| Crystal | Space group | Theory | Result |
|---|---|---|---|
| monoclinic In₂GeTe₆ | C2/c | r2SCAN+rVV10 | lowest optical vibration at Γ 15 cm⁻¹; highest vibration at Γ, with the longitudinal shift 242 cm⁻¹; mean frequency of the polar vibrations 21 cm⁻¹ |
| ilmenite-type NiTiO₃ | - | r2SCAN+U | lowest optical vibration at Γ 193 cm⁻¹ |
| Ca2CoSi2O7 | P-421m | r2SCAN+U | lowest optical vibration at Γ 47 cm⁻¹ |
| orthorhombic Ag₂SnSeS₂ | Cmc2₁ | r2SCAN+rVV10 | lowest optical vibration at Γ 20 cm⁻¹; highest vibration at Γ, with the longitudinal shift 381 cm⁻¹; polar coupling factor 1/ε∞ − 1/ε0 0.0294 |
| MgNiSi2O6 | C2/c | r2SCAN+U | lowest optical vibration at Γ 161 cm⁻¹ |
| hexagonal Ca₃AgHf₃F₂₀ | P6₃/m | DFT-r2SCAN | lowest optical vibration at Γ -32 cm⁻¹ |
| rhombohedral Bi₂CuFeO₆ | R3 | r2SCAN+U | lowest optical vibration at Γ 81 cm⁻¹ |
| monoclinic Li₄CuNi₃(PO₄)₄ | Pm | r2SCAN+U | lowest optical vibration at Γ 92 cm⁻¹ |
| monoclinic Ga₂AlTe₃ | C2/m | r2SCAN+D4 | lowest optical vibration at Γ 42 cm⁻¹; highest vibration at Γ, with the longitudinal shift 383 cm⁻¹; largest principal static permittivity 11.42 |
| Na2H4TeO6 | C2/c | r2SCAN+rVV10 | lowest optical vibration at Γ 60 cm⁻¹; highest vibration at Γ, with the longitudinal shift 3338 cm⁻¹; static permittivity across the layers 6.54 |
| cubic TlPaO₃ | Pm3̄m | DFT-PBEsol | lowest optical vibration at Γ 48.5 cm⁻¹; highest vibration at Γ, without the longitudinal shift 428 cm⁻¹ |
| BaGd2O4 | Pnma | DFT-r2SCAN | lowest optical vibration at Γ 49 cm⁻¹ |
| ScMoO4 | P2/c | DFT-r2SCAN | lowest optical vibration at Γ 75 cm⁻¹ |
| orthorhombic ScInTe₃ | Cmc2₁ | r2SCAN+rVV10 | lowest optical vibration at Γ 33 cm⁻¹; highest vibration at Γ, with the longitudinal shift 241 cm⁻¹; static permittivity across the layers 9.31 |
| trigonal Mg₂MnF₆ | P3̄1m | r2SCAN+U | lowest optical vibration at Γ 144 cm⁻¹ |
| CrZrSbO6 | P42nm | r2SCAN+U | lowest optical vibration at Γ 91 cm⁻¹ |